DFT results

substitutional Br on the Se site in freestanding 2H-MoSe2 monolayer; r²SCAN+rVV10 (remark: such values missed their lab check); donor level (+1/0) above Ev: 1.01 eV; donor level (+1/0) below Ec: 0.56 eV; position of the +1/0 defect transition level relative to E_vac: -4.57 eV; acceptor level (0/-1) above Ev: 1.73 eV; acceptor level (0/-1) below Ec: -0.16 eV; position of the 0/-1 defect transition level relative to E_vac: -3.85 eV
rocksalt lanthanum monotelluride (Fm-3m), geometry optimized at the r²SCAN level; PBEsol (remark: without dispersion, so weakly bound layers or chains may lie too far apart); average Fermi velocity: 6.50 ×10⁵ m/s
gaseous Hthd⁺, doublet, cation of: 2,2,6,6-tetramethyl-3,5-heptanedione (enol); ωB97X-D3(BJ); min. signed Hirshfeld charge on one CH3 unit: 0.08 e; highest Hirshfeld charge on any CH3 group: 0.09 e; lowest Hirshfeld charge q(C) among C atoms with no bonded H neighbors: -0.01 e; highest Hirshfeld (stockholder) charge on any C without a bound H: 0.22 e; Hirshfeld partial charge on the OH unit: 0.11 e; Hirshfeld partial charge on the CH unit: 0.16 e
amorphous Si3N4 with 4.3 NH2 and 4.3 NH per nm², H2O adsorbed on a full inhibitor layer of pivalic acid (bound by tBuCOOH + NH2* → C5H9O2* + NH3; 3.4 per nm²), 1.16 nm² cell; r²SCAN+rVV10 (remark: one patch of a glass that a learned potential made; the slab has a lower form); shortest distance from the molecule's O to the surface's H: 1.79 Å; shortest distance from the molecule's H to the surface's O: 1.82 Å; net Bader charge on the adsorbed molecule: 0.00 e
rubidium hexabromoantimonate(IV) (Rb2SbBr6) (Fm-3m), geometry optimized at the r²SCAN level; HSE06 (remark: without dispersion, so weakly bound layers or chains may lie too far apart); ballistic-limit conductance per cross-sectional area, current crossing the (001) plane: 0.102 ×10¹⁵ S/m²; ballistic-limit conductance per cross-sectional area, current crossing the (110) plane: 0.117 ×10¹⁵ S/m²; ballistic-limit conductance per cross-sectional area, current crossing the (111) plane: 0.123 ×10¹⁵ S/m²
wet-etch step in which HBr in water breaks the Al-O bond of the Al2O3 cluster model Al(OH)2(H2O)-OAl(OH)2(H2O), 1 M preassembled etchant plus 3 more explicit water molecules, initial binding of the incoming ligand at the metal, not the lowest channel identified; r²SCAN-D4/SMD//B3LYP-D4 (remark: this method missed its lab check; the metal has fewer neighbors than in many solids, so may react far more easily than its film; the metal may hold too few waters; ωB97M-V's barriers on metals are below measured ones; forms with a further bridge, which can be much lower, were left out); ΔG‡(25 °C, largest rise from reactants or any earlier minimum): 51.7 kJ/mol
Al on Pt's site in a stack of amorphous HfO2 between Pt(111) electrodes, interface 1, electrode-side interfacial plane, coordination 1 O + 9 Pt, 9.9×10^13 cm^-2; LAK (remark: one site in one model; run without spin; only its sign was checked against measurements); shift of the metal/oxide barrier for electrons (positive toward higher effective work function): -0.05 eV
clean a-InGaZnO4, etch step *Zn + *OH + HBr(g) → *Zn-Br + H2O(g) (HBr turning OH into H2O, with its Br going to Zn; once the site has reacted with 1 HBr), 1.16 nm² surface cell; HSE06-D3(BJ)//r²SCAN+rVV10 (remark: not checked against measurements; one patch of a glass that a learned potential made); reaction energy ΔE = E(separated products) − E(separated reactants): 0.28 eV
isolated Na⁰–Bi⁰ atom pair, lowest-energy electronic solution found, head-on encounter, energy as ECM; scalar-relativistic ωB97M-V (remark: not checked against measurements); classical turning point at 300 eV: 0.798 Å; classical turning point at 1000 eV: 0.556 Å; classical turning point at 3000 eV: 0.3829 Å
O vacancy next to 2 N incorporated in place of 2 O near the interface of an amorphous SiO2 film on amorphous InGaZnO4 in model 2, 3.2 Å into the a-InGaZnO4 from interface 1; r2SCAN (remark: one site in one model; the glass itself may hold the carrier; a nearby site is lower; a lower state of another sort isn't counted; the defect moves or rebonds away from this site; includes a wider rearrangement of the stack; an unsure charge correction; the same calculation in HSE06 missed its lab check); E(+4/0) − EV, with EV of amorphous InGaZnO4: 1.41 eV
monoclinic HfO2 (P21/c), Sn on Hf's site next to a vacancy of O, in its lowest form at each charge; HSE06 (remark: the supercell may bias an open shell's anisotropy; not checked against measurements); linear strain dependence of the formation energy under in-plane biaxial tension on (001), defect charge -1, Fermi level pinned at the valence band edge: -101 meV/%; ∂E_form/∂ε for [100] uniaxial loading with free lateral relaxation, tensile strain positive, charge -1, Fermi energy at the VBM: -58 meV/%
tungsten (W) (Im-3m), diffusion of interstitial sulfur, p(H2S) = p(H2) = 1 bar, assuming a dilute solution and no compound formation; PBEsol + harmonic transition-state theory on rescaled r²SCAN geometries and vibrations (remark: not checked against measurements; the barrier differs much at the rougher settings that chose the path); common logarithm of the permeability coefficient in atoms per metre per second at 100 °C: -62.8; common logarithm of the permeability coefficient in atoms per metre per second at 400 °C: -26.3; common logarithm of the permeability coefficient in atoms per metre per second at 800 °C: -9.2
solid Ba(C5Me5)2(thf)2, molecular crystal, space group C2/c, 4 formula units per primitive cell; r²SCAN-D4//rev-vdW-DF2 (remark: the same calculation in rev-vdW-DF2 missed its lab check on differences between like compounds); electronic energy change on sublimation (no vibrational terms): 170.3 kJ/mol; heat of sublimation at 298 K (approximated as static energy − 2RT): 165.4 kJ/mol; D4 dispersion correction to the static sublimation energy: 97.0 kJ/mol
P-doped wurtzite Al0.75Sc0.25N (4.17% anion substitution), no applied stress, one SQS realization with cell contents Al36Sc12P2N46, uniformly poled (one domain); r²SCAN+rVV10 (remark: this method missed its lab check); piezoelectric tensor component d33: 11.7 pm/V; piezoelectric tensor component d31: -4.3 pm/V; piezoelectric tensor component d15: -2.5 pm/V; effective d33,f of a film clamped by its substrate, along c: 7.70 pm/V
isolated As⁰–Ir⁰ atom pair, lowest electronic state found, relative to the separated-atom limit; scalar-relativistic r²SCAN (remark: not checked against measurements); interatomic potential at 0.35 Å: 8719.5 eV; interatomic potential at 0.4 Å: 5963.9 eV; interatomic potential at 0.45 Å: 4207.7 eV; interatomic potential at 0.5 Å: 3013.3 eV; interatomic potential at 0.6 Å: 1573.6 eV; interatomic potential at 0.7 Å: 874.6 eV
cobalt aluminide (CoAl) (Pm-3m), fluorine in an interstitial position (F_i), 1 bar F2 atmosphere, in the absence of compound formation; PBEsol on rescaled r²SCAN geometries (remark: not checked against measurements; run without spin, though r2SCAN would give the crystal moments); log₁₀ solubility of F (F/host atomic ratio) at 100 °C: -21.5; log₁₀ solubility of F (F/host atomic ratio) at 400 °C: -13.6; log₁₀ solubility of F (F/host atomic ratio) at 800 °C: -9.8
gaseous Hf(NCO)4, name: tetrakis(isocyanato)hafnium; ωB97X-D3(BJ); center-to-ligand Hf-N separation: 2.025 Å; smallest angle subtended at hafnium by two bonded nitrogen atoms: 109 degrees; maximum N-Hf-N angle: 110 degrees
amorphous In-Ga-Zn oxide (In:Ga:Zn = 10:1:1), O atom (bonded to 4 In; 2.65 Å from the defect) at an O vacancy holding one H (charge +1; as H on metal; the missing O was bonded to 3 In; nearest metals In at 1.9 Å, In at 2.2 Å, In at 2.8 Å, In at 3.3 Å and In at 3.6 Å); r2SCAN (remark: such values missed their lab check; a learned potential made the glass); NQCC C_Q for ¹⁷O: 2.35 MHz; electric-field-gradient (EFG) asymmetry η: 0.57
V_O near the a-HfO2/a-InGaZnO4 interface, 5.7 Å into the a-HfO2 from interface 1; TASK (remark: one site in one model; shallow levels aren't counted; a lower structure may be missing); stable defect charge from VBM to CBM of amorphous InGaZnO4: 2 e
gas-phase dissociation Ir(MeCp)(C2H4)2 → Ir(MeCp)(C2H4) + C2H4; r²SCAN-D4//ωB97X-D3(BJ) (remark: not checked against measurements); bond dissociation energy (BDE) at 0 K: 2.15 eV
H atom adsorbed on the Mo(321) surface; optB88-vdW//rev-vdW-DF2 (remark: the same calculation in rev-vdW-DF2 missed its lab check); ΔEf (vs. H2(g)): -0.75 eV
the third transition state in the aqueous cleavage of the Ge-Si bond of GeH(SiH3)F-SiH3 (a cluster model of SiGe) by F⁻, 3 further explicit waters, etchant at 1 mol/L, associative path; at this point: H transfer; ωB97M-V/SMD//B3LYP-D4; intrinsic atomic orbital (IAO) charge on the Ge center: 1.09 e; IAO charge on the leaving Si: -0.07 e
HfO2/SiO2 gate stack on Si0.75Ge0.25(001) biaxially strained to Si, Si atom (bonded to 4 Si at 2.36 to 2.37 Å; 7.3 Å into the Si0.75Ge0.25 from the Si0.75Ge0.25/SiO2 interface at the channel's lower face) in a stack; HSE06 ΔSCF (remark: atoms' shifts narrowly missed their lab check; one small model of the interface; the alloy is an ordered stand-in; the frozen core made Si's shifts 12% too large in test molecules); silicon 2p binding energy minus its average over the interior of the Si0.75Ge0.25: 0.04 eV
gaseous Cu(CO), name: carbonylcopper; CCSD(T)//ωB97X-D3(BJ) (remark: not checked against measurements; a ground state's spin is unsure); adiabatic EA with the anion optimized to a complex of weakly interacting fragments: 0.87 eV; E(neutral) − E(anion) at the optimised anion geometry (weakly bound fragments): 1.27 eV